formula  symmetry  case  theory  remark  result
Hf0.5Zr0.5O2 (polar orthorhombic Pca2₁) doped with Y on 6.25% of the cation sublattice and charge-balanced by vacancies on 1.56% of O sites  -  Hf15Zr15Y2O63 SQS supercell, one configuration, matched to the polar phase's (001) plane at -2% biaxial strain, own lowest-energy orientation  LDA  not checked against measurements  energy relative to the polar orthorhombic Pca2_1 film -25.1 meV per formula unit
gas-phase reaction SbMe3 → SbMe2 + Me  -  -  a collision-limit estimate on ωB97M(2)//PBE0-D3(BJ)  not checked against measurements  upper limit of log10 k∞ (k∞ in s⁻¹) at 200 °C -9.7; upper limit of log10 k∞ (k∞ in s⁻¹) at 300 °C -4.8; upper limit of log10 k∞ (k∞ in s⁻¹) at 400 °C -1.4
a-InGaZnO4 cooled at a rate of 270 × 10¹² K/s  -  11 O atoms (those within 4 Å of the defect) at an O vacancy (charge 0; the missing O was bonded to 1 In, 1 Ga and 2 Zn; nearest metals Ga at 1.5 Å, Zn at 1.8 Å, In at 2.3 Å, Zn at 2.6 Å and Ga at 3.4 Å)  r2SCAN  not checked against measurements; a learned potential made the glass; the structure isn't a minimum in HSE06; includes a lasting rearrangement of the glass  average O 1s XPS binding-energy shift (initial-state approximation, referenced to the same atoms without the defect) 0.06 eV
hexagonal intermetallic KNi2In9  #191  r2SCAN-relaxed structure  r2SCAN  -  ballistic-limit conductance per cross-sectional area, current crossing the (0001) plane 0.378 ×10¹⁵ S/m²; ballistic-limit conductance per cross-sectional area, current crossing the (10-10) plane 0.283 ×10¹⁵ S/m²; ballistic-limit conductance per cross-sectional area, current crossing the (11-20) plane 0.281 ×10¹⁵ S/m²; ballistic-limit conductance per cross-sectional area, current crossing the (10-11) plane 0.367 ×10¹⁵ S/m²
amorphous In2O3 with one added Na atom  -  net charge +1, Fermi energy at midgap, cell average over ground-state sites  r2SCAN  not checked against measurements; a learned potential made the glass  heat of solution relative to bulk Na -2.43 eV; solution energy relative to a free sodium atom -3.50 eV
cubic diamond (C)  -  manganese interstitial migration, path: the lowest for long-range travel, charge +1  r2SCAN  a rival form or path lies close; a doubtful electronic state; it may have changed its form; this method missed its lab check  diffusion barrier for the most favourable orientation under uniaxial [110] loading, strain -1% 2.262 eV; diffusion barrier for the most favourable orientation under uniaxial [110] loading, strain +1% 2.225 eV
a-In–Ga–Zn–O with cation ratio In:Ga:Zn = 3:1:1  -  O atom (bonded to 3 In and 1 Zn; 2.93 Å from the defect) at an O vacancy holding two H (charge 0; as two H on metals; the missing O was bonded to 3 In and 1 Ga; nearest metals Ga at 1.8 Å, In at 2.3 Å, In at 2.7 Å, In at 2.7 Å and In at 3.4 Å)  r2SCAN  not checked against measurements; a learned potential made the glass; with the core hole its sign may differ  O 1s binding energy shift in the initial-state approximation, relative to the O mean in the pristine film 0.04 eV; initial-state O 1s core-level binding energy shift relative to the same atom in the defect-free structure 0.02 eV
Ge on Ta's site in amorphous Ru50Ta50  -  mean over sites  PBEsol on r2SCAN geometries  not checked against measurements; a learned potential made the glass; only 1 site gave a value; sites were chosen for an easy hop of the host's atom  binding energy to a neighboring Ta vacancy (positive = attractive) 0.46 eV
gaseous IF5  -  name: iodine pentafluoride  PBE0-D3(BJ)//ωB97X-D3(BJ)  not checked against measurements  vertical IP 12.94 eV; AIE 12.50 eV; electron affinity at the fixed neutral geometry 0.61 eV; AEA 2.61 eV; anion VDE 4.42 eV
gadolinium and fluorine co-doped monoclinic ZrO2 (P21/c) with cation-site and anion-site dopant fractions of 12.5% and 6.25% respectively  -  0 GPa, Zr28Gd4O60F4 quasirandom supercell, single configuration  r2SCAN+rVV10  -  β 99.1 °; cell volume per cation 36.12 Å3
(2×1)-reconstructed Si0.5Ge0.5(100) surface with one H bonded to each dimer atom and 0.8 HF per nm² added afterward  -  recoil ejection of H from the surface, 3.333 eV primary knock-on atom H in the topmost position, 1 H–Ge bond to the slab, directed along the normal toward vacuum, 1.22 nm² cell, 0 K, one simulation  r2SCAN molecular dynamics  -  normal translational energy En of H at time 2.26 fs 2.30 eV; normal translational energy En of H at time 5.26 fs 1.01 eV; normal translational energy En of H at time 9.73 fs 0.46 eV; normal translational energy En of H at time 16.03 fs 0.23 eV
amorphous In-Zn-O with In:Zn = 5:1  -  In atom (bonded to 6 O at 2.08 to 2.31 Å), melt-quench model no. 1, without defects  r2SCAN with semicore states  such values missed their lab check, which had only other elements; a learned potential made the glass  ¹¹⁵In quadrupole coupling C_Q (eQV_zz/h) 224 MHz